Calculated properties

According to EAM (force field), NiCoFe<sub>2</sub>Pd [P4mm, no. 99] has a volume of 12 Å³ per atom. At the DFT-r2SCAN level, GaInNSb [Pmn2<sub>1</sub>, no. 31] shows a volume of 21 Å³ per atom. According to DFT-PBEsol, NbBi<sub>2</sub>NaO<sub>6</sub> [P2<sub>1</sub>/c, no. 14] has a volume of 14 Å³ per atom. At the DFT-PBEsol level, ZrNb2MoN4 [P3m1] shows a volume of 11 Å³ per atom.